Calculated properties

Q: What does r²SCAN give for La₂H₂Se (P3̄m1, #164)?
A: The net magnetic moment μ is 0.0 μB per atom.

Q: What does r²SCAN give for GeICl (Pnma, #62)?
A: The net magnetic moment μ is 0.0 μB per atom.

Task: estimate the r2SCAN+rVV10 result for ordered CoSeI₀.₅Cl₀.₅ (Pmm2, #25) (remark: the magnetic order is undecided).
Answer: net magnetic moment μ 0.0 μB per atom

Task: estimate the r²SCAN result for RbScCl₂F₂ (P4/mmm, #123).
Answer: net magnetic moment μ 0.0 μB per atom

Task: estimate the r²SCAN result for V₂Ni₃P₃ (Amm2, #38).
Answer: net magnetic moment μ 0.0 μB per atom

Q: What does r²SCAN give for RbKCdSiS4 (I-4)?
A: The net magnetic moment μ is 0.0 μB per atom.

Task: estimate the r2SCAN+rVV10 result for CsLiTe (Pmma, #51).
Answer: net magnetic moment μ 0.0 μB per atom

Q: What does r²SCAN give for NaLi₃WO₅ (P2₁, #4)?
A: The net magnetic moment μ is 0.0 μB per atom.

Q: What does r2SCAN+rVV10 give for HgTl3Bi (R3m)?
A: The net magnetic moment μ is 0.0 μB per atom.

Task: estimate the r2SCAN+rVV10 result for ZrHg₃Cd₅ (Fmm2, #42).
Answer: net magnetic moment μ 0.0 μB per atom

Task: estimate the r2SCAN+D4 result for Bi₂Ti₂S₅ (P3̄m1, #164).
Answer: net magnetic moment μ 0.0 μB per atom

Task: estimate the r2SCAN+rVV10 result for Tl2ICl (P4/mmm).
Answer: net magnetic moment μ 0.0 μB per atom

Task: estimate the HSE06 result for ilmenite-type lithium metaarsenate (R3̄, #148).
Answer: net magnetic moment μ 0.0 μB per atom

Task: estimate the r²SCAN result for ZrP₃ (Pnma, #62).
Answer: net magnetic moment μ 0.0 μB per atom

Q: What does r2SCAN+rVV10 give for V₂Mo₃Si₃ (Fmm2, #42)?
A: The net magnetic moment μ is 0.0 μB per atom.

Q: What does r2SCAN+rVV10 give for PbSnTe₂ (R3̄m, #166)?
A: The net magnetic moment μ is 0.0 μB per atom.

Task: estimate the r²SCAN result for BaCu (P63/mmc).
Answer: net magnetic moment μ 0.0 μB per atom

Q: What does r2SCAN+rVV10 give for AgGaSnSe₄ (I4̄, #82)?
A: The net magnetic moment μ is 0.0 μB per atom.

Q: What does PBE give for LiPdSi (Cmcm, #63)?
A: The net magnetic moment μ is 0.0 μB per atom.

Q: What does r²SCAN give for AgInS2 (R-3m)?
A: The net magnetic moment μ is 0.0 μB per atom.

Task: estimate the r²SCAN result for Rb2TaNbO6 (Ima2).
Answer: net magnetic moment μ 0.0 μB per atom

Q: What does PBEsol give for Sr2CuZnSi2 (P-6m2)?
A: The net magnetic moment μ is 0.0 μB per atom.

Q: What does rev-vdW-DF2 give for TaI₂F₇ (C2/c, #15)?
A: The net magnetic moment μ is 0.0 μB per atom.

Task: estimate the r²SCAN result for K2GeO3 (Cmc21).
Answer: net magnetic moment μ 0.0 μB per atom